First-principles data

Q: What does r2SCAN+rVV10//rev-vdW-DF2 give for the reaction AlClI2* → AlClI* + I* on Al/Sc-terminated Al3Sc(111) (remark: the same calculation in rev-vdW-DF2 missed its lab check)?
A: The E$_a$ from the adsorbed reactant is 0.07 eV and the E$_{TS}$ relative to the gas-phase reactant is -2.27 eV.

Q: What does HSE06 hybrid DFT give for a vacancy of Al in α-Al2O3 (R-3c) (charge +1, spin 1, about C1 symmetry, nucleus: Al with 6 O at 1.84 to 1.96 Å, 1.91 Å from the atom with the most spin) (remark: the state is in doubt; the isotropic part lacks core polarization)?
A: The smallest-magnitude principal component of A(²⁷Al) is -8.23 MHz, the intermediate-magnitude principal value of the ²⁷Al hyperfine tensor is -10.3 MHz and the largest-magnitude principal component of A(²⁷Al) is -10.4 MHz.

Task: estimate the PBEsol + a Boltzmann size-effect model result for MgAl$_2$ (I4$_1$/amd) (averaged over orientations, single crystal with fully diffuse surfaces) (remark: not checked against measurements; its bulk resistivity comes from a calculation that missed its lab check).
Answer: resistivity of a 5 nm wide square wire at 295 K 20.4 μΩ·cm, resistivity of a 10 nm wide square wire at 295 K 13.0 μΩ·cm, resistivity of a 20 nm wide square wire at 295 K 9.23 μΩ·cm and resistivity of a 50 nm wide square wire at 295 K 7.01 μΩ·cm

Task: estimate the PBE0-D4//rev-vdW-DF2 result for gaseous VOF3 in the saturated vapor over solid VOF3 (layered structure, space group P21/c, 4 formula units per primitive cell) (remark: the same calculation in rev-vdW-DF2 missed its lab check on differences between like compounds; melting and decomposition are ignored; the volume may be wrong, to judge by measurements).
Answer: mole fraction at the temperature giving a vapor pressure of 1 Torr 1